Computed values

orthorhombic NbWCO (space group Pmma, No. 51) by DFT (PBE) (remark: doubtful: it includes the strain energy of another functional's geometry) => energy of formation -0.63 eV/atom
orthorhombic LaNiIn2 (space group Cmmm, No. 65), +1.5% shear, axes [001] and [100] by DFT (PBEsol) => density of states within about 0.2 eV of the Fermi level 0.709 states/eV per atom, energy relative to the unstrained cell 0.480 meV/atom, shear stress 0.441 GPa
tetragonal Cs5Sr2Bi3 (space group I4/mmm, No. 139) by PET-OMat-S (machine-learned potential) => lowest optical phonon at the zone centre (negative if imaginary) 20.28 cm⁻¹
hexagonal NiAgCu2In2 (space group P-6m2, No. 187), pressure: 3 GPa by rSCAN => density of states within about 0.2 eV of the Fermi level 0.303 states/eV per atom
monoclinic V4PbO8 (space group C2/m, No. 12) by DFT (r2SCAN) => net moment 0.14 μB/atom
tetragonal Pb2CdSn3Te6 (space group P4/mmm, No. 123), uniaxial strain ε = +0.5% along [110] by hybrid DFT (HSE06) => calculated band gap 0.00 eV
monoclinic LaNbO4 (lanthanum orthoniobate) (space group P21, No. 4) by DFT (PBEsol) => density 6.353 g/cm³, mean distance to the nearest neighbour 2.000 Å, lattice constant a 5.206 Å, lattice constant b 5.378 Å, lattice constant c 5.524 Å, β of the conventional cell 90.51 °; vs experimental value: LaNbO4 (monoclinic, C2/c): density = 5.906 g/cm³ (powder, X-ray density, XRD unit cell)
cubic CdSn3O4 (space group Pm-3m, No. 221) by PET-OMat-S (machine-learned potential) => bulk modulus 90 GPa
tetragonal Nb5Cu4Si4 (space group I4/m, No. 87), -0.5% (001) biaxial strain by DFT (PBE) => density of states within about 0.4 eV of the Fermi level 0.345 states/eV per atom, energy relative to the unstrained cell 0.777 meV/atom, mean in-plane stress, positive in tension -1.569 GPa
Sr2ZrTiO6 (space group P4/mmm) by DFT (PBE) (remark: doubtful: it includes the strain energy of another functional's geometry) => energy of formation -3.39 eV/atom
hexagonal Ti4CoAlN2 (space group P-6m2, No. 187), pressure: 4.5 GPa by DFT (LDA) => density of states within about 0.2 eV of the Fermi level 0.719 states/eV per atom
trigonal Cs3SbAsBr9 (space group P3m1, No. 156) by TPSS => calculated smallest direct gap 2.221 eV
Pt2Ir2SiGe3 (space group Pm) by DFT (r2SCAN) => density 13.51 g/cm³, mean distance to the nearest neighbour 2.449 Å, lattice constant a 5.517 Å, lattice constant b 3.653 Å, lattice constant c 6.222 Å, β of the conventional cell 90.48 °
Ba3Zr2O7 (space group I4/mmm) by DFT (r2SCAN) => volume 16.1 Å³/atom
orthorhombic Zr2SiPb (space group Pmn21, No. 31) by DFT (PBEsol) => longest distance from Si to its first shell of neighbours 2.833 Å
tetragonal KBa4Bi3O (space group I4/mcm, No. 140) by r2SCAN+D3(BJ)-ATM => shear modulus (Hill average) 17.83 GPa, Young's modulus (Hill average) 43.72 GPa, elastic constant C11 51.29 GPa, elastic constant C12 11.53 GPa, elastic constant C13 16.65 GPa